First-principles data

a-In–Ga–Zn–O with cation ratio In:Ga:Zn = 1:4:1, O atom (bonded to 2 Ga and 1 Zn; 2.56 Å from the defect) at an O vacancy holding one H (charge -1; as H on metal; the missing O was bonded to 1 In and 2 Ga; nearest metals Ga at 1.4 Å, In at 1.9 Å, Ga at 2.1 Å, In at 3.4 Å and Ga at 3.5 Å) by LAK on r2SCAN geometries (remark: such values missed their lab check; a learned potential made the glass; metals trap two of the electrons, and in HSE06 such forms are almost never as stable as charge +1; the sign means little, as η is near 1) → oxygen-17 quadrupolar coupling C_Q -3.79 MHz
silicon in Fd-3m, No. 227, ordered alloy formed by replacing 1 out of every 16 Si atoms with Zn, neutral Si15Zn supercell, space group F-43m, uniaxial tension along [111], all other stress components relaxed by r2SCAN → true stress at 1% elongation 1.35 GPa, true stress at 2.5% elongation 3.07 GPa, true stress at 5% elongation 5.96 GPa, true stress at 7.5% elongation 9.39 GPa, true stress at 10% elongation 12.8 GPa, true stress at 12.5% elongation 15.8 GPa